formula	symmetry	system	functional	remark	surface formation energy [J/m2]
trigonal TiMo2RuN4 (titanium molybdenum ruthenium nitride)	P-3m1	(11-20)-oriented surface, 7.1 Å thick	r2SCAN+D3(BJ)-ATM	-	2.51
(010)-oriented orthorhombic intermetallic TiMoAl2 surface	Imm2	8.4 Å thick	r²SCAN	-	1.99
(110)-oriented tetragonal CuGeP2 surface	I-42d	5.6 Å thick	PBEsol	-	1.00
CsCaI3	R-3c	(10-10) surface, 5.0 Å film	PBEsol	-	0.16
(110)-oriented orthorhombic intermetallic W2MoCo3 surface	Pmm2	4.3 Å thick	SOGGA	doubtful: it includes the strain energy of another functional's geometry	2.86
(11-20)-oriented trigonal intermetallic TiNiAl2 surface	P3m1	7.0 Å thick	HISS	doubtful: it includes the strain energy of another functional's geometry	1.39
(101)-oriented tetragonal intermetallic Sc2HfIn3 surface	P4/mmm	12.2 Å thick	HSE12s	doubtful: it includes the strain energy of another functional's geometry	1.33
La6In2Al	P-62m	(10-10) surface, 14.6 Å film	LDA	doubtful: it includes the strain energy of another functional's geometry	0.94
(100)-oriented tetragonal intermetallic MgMnPd6 surface	I4mm	9.7 Å thick	PET-OMat-S (machine-learned potential)	-	1.45
Ag3Ga2	R-3	(10-11) surface, 12.0 Å film	HISS	doubtful: it includes the strain energy of another functional's geometry	0.50
(100)-oriented tetragonal intermetallic CoPt8 surface	I4/mmm	12.4 Å thick	EAM (force field)	-	2.54
(100)-oriented tetragonal intermetallic Mg5LaY2 surface	I4/mmm	7.9 Å thick	PBEsol	-	0.98
(100)-oriented tetragonal intermetallic VMoRu surface	P4/nmm	6.0 Å thick	HSE06	doubtful: it includes the strain energy of another functional's geometry	3.16
orthorhombic Y2CuO4 (yttrium copper oxide)	Cmce	(110)-oriented surface, 12.3 Å thick	SevenNet-l3i5 (machine-learned potential)	-	1.36
InBi	P63mc	(11-20) surface, 4.7 Å film	HSE06	doubtful: it includes the strain energy of another functional's geometry	0.22
orthorhombic CdHg2Zn2Se5 (cadmium mercury zinc selenide)	Imm2	(100)-oriented surface, 8.3 Å thick	PET-MAD-S 1.6 (machine-learned potential)	-	0.30